Simulation summary

crystal  space group  system  theory  result  observed
nickel dichloride (NiCl2)  P63mc, hexagonal  -  TASK  calculated bandgap 2.30 eV  NiCl2 (phase not stated): band gap = 4.7 eV (charge-transfer gap)
Bi2Sb2Se3Te3  -  two-dimensional (2D) nanosheet  HSE06  electron affinity χ 4.84 eV  -
GeO2  Ima2  -  PBEsol  calculated maximum gap around the Fermi energy 3.600 eV; calculated HOMO-LUMO energy gap ΔE_HL 3.600 eV  GeO2 (rutile, P42/mnm): band gap = 4.6 eV
Au2Cu13  P-1, triclinic  (100) face, 10.7 Å film  PBEsol  surface energy 1.83 J/m^2  -